First-principles data

OFR2 gives a V_Pd^{0} center (site 4 of 5) in tetragonal intermetallic MgMnPd14 [P4/mmm, no. 123] (pure-element reservoirs, 32-atom supercell) (remark: doubtful: it includes the strain energy of another functional's geometry) an energy of formation of 1.51 eV.
LDA predicts that a V_Si^{0} center (site 5 of 9) in orthorhombic Sn2GeSi9 [Pmm2, no. 25] (pure-element reservoirs, 48-atom supercell) (remark: doubtful: it includes the strain energy of another functional's geometry) has an energy of formation of 2.99 eV.
HSE06+D3(BJ) gives a V_Hf^{0} center (next to 4 Se and 2 Te) in monoclinic HfSeTe [Cm, no. 8] (pure-element reservoirs, 27-atom supercell) (remark: doubtful: it includes the strain energy of another functional's geometry) an energy of formation of 7.07 eV.
HSE06 predicts that a Cu_In^{0} center in monoclinic intermetallic TiCu9In2 [C2/m, no. 12] (pure-element reservoirs, 36-atom supercell) (remark: doubtful: it includes the strain energy of another functional's geometry) has an energy of formation of 0.53 eV.
PET-MAD-S 1.6 (machine-learned potential) predicts that an Au_i^{0} center in tetragonal intermetallic Au2Ag [I41/amd, no. 141] (Au-rich environment, 24 atoms per supercell) has an energy of formation of 3.90 eV.
HSE06 gives a neutral Au-on-Pd antisite in Pd4AuIn3 [P4/mmm] (32-atom cell, from the pure elements) (remark: doubtful: it includes the strain energy of another functional's geometry) an energy of formation of 1.03 eV.
optB88-vdW predicts that a Te_In^{0} center (site 2 of 2) in monoclinic In2BiSbTe6 [Cm, no. 8] (pure-element reservoirs, 30-atom supercell) (remark: doubtful: it includes the strain energy of another functional's geometry) has an energy of formation of 1.12 eV.
HSE06 gives an O_i^{0} center in hexagonal yttrium tin arsenide (Y10Sn3As3) [P-62m, no. 189] (pure-element reservoirs, 32-atom supercell) (remark: doubtful: it includes the strain energy of another functional's geometry) an energy of formation of -5.43 eV.
r²SCAN predicts that a Hf_Zr^{0} center (site 2 of 3) in orthorhombic intermetallic HfZr3 [Pmm2, no. 25] (Zr-rich environment, 32 atoms per supercell) has an energy of formation of -0.01 eV.
r²SCAN gives a Sc_Co^{0} center in tetragonal intermetallic ScCo4Al8 [I4/mmm, no. 139] (pure-element reservoirs, 26-atom supercell) an energy of formation of 2.01 eV.
LDA predicts that a V_H^{0} center (site 1 of 2) in orthorhombic Li2H4O2BrI [Pmm2, no. 25] (pure-element reservoirs, 40-atom supercell) (remark: doubtful: it includes the strain energy of another functional's geometry) has an energy of formation of 2.56 eV.
HSE06 predicts that an Al_In^{0} center in trigonal intermetallic La6In2Al [P31m, no. 157] (pure-element reservoirs, 27-atom supercell) (remark: doubtful: it includes the strain energy of another functional's geometry) has an energy of formation of 0.30 eV.